Calculated properties

With LDA (VWN), we obtain for trigonal MgSe3Zn2 (P3m1) a hole effective mass (harmonic mean over directions) of 0.265 m_e.
With hybrid DFT (HSE06), we obtain for Zn4SSe3 (P4/mmm) a computed energy band gap of 0.00 eV.